First-principles data

Ba10CuB5N12 [P42/mnm] by r2SCAN meta-GGA -> volume 19.9 Å³/atom
cobalt monogermanide [P$\bar{6}$2m] by r2SCAN meta-GGA -> volume 13.5 Å³/atom
AgCu$_{2}$AsSe$_{4}$ [I$\bar{4}$2m] by r²SCAN+rVV10 -> volume 22.4 Å³/atom
Mg$_{2}$Ge$_{3}$O$_{8}$ [R$\bar{3}$m] by HSE06 hybrid DFT -> volume 10.2 Å³/atom